First-principles data

Q: What does r2SCAN meta-GGA give for Y₂Ni₆AlTl₃ (space group C2/m, #12)?
A: The shortest distance from Tl to its first shell of neighbours is 2.578 Å and the longest distance from Tl to its first shell of neighbours is 2.842 Å.